DFT results

Calculations on TaMgLaCaO₆ in No. 4 with HSE06 yield a theoretical minimum direct band gap of 6.05 eV and a theoretical band gap including spin-orbit coupling of 5.96 eV.

With HSE06, we obtain for Mg2ZnO3 in Imm2 a theoretical minimum direct band gap of 4.13 eV.

With HSE06, we obtain for BiSO₄F in No. 12 a theoretical minimum direct band gap of 5.69 eV.

With HSE06, we obtain for AlCd₂AgTe₄ in No. 121 a theoretical minimum direct band gap of 1.83 eV.